First-principles data

r2SCAN+DMFT at 600 K with a fixed double counting, paramagnetic predicts that TiNiP in Pnma has a paramagnetic DMFT band gap of 0.0 eV, a mass enhancement m*/m from DFT+DMFT of 1.20, a Sommerfeld constant per formula unit calculated within DMFT of 4.8 mJ/(mol K²), a largest equal-time local moment ⟨m_z²⟩^(1/2) from dynamical mean-field theory (DMFT) of 1.59 μ_B and a DMFT long-time local moment along one axis in the paramagnetic state, maximum over sites of 0.10 μ_B.

vdW-DF-cx predicts that Sb₃Se₄ in C2/m has a total magnetic moment per atom of 0.00 Bohr magnetons per atom.

MS2 gives PdAl₂ in Fm3̄m (type: rutile) a relative energy E_rel of the rutile-type polymorph of 342 meV atom⁻¹.

DFT-PBEsol predicts that HfMnSb₂ in P3̄m1 has a density ρ of 9.27 g cm⁻³, an energy relative to competing phases of 132 meV atom⁻¹ and a density of states at the Fermi energy of 0.67 per eV per atom.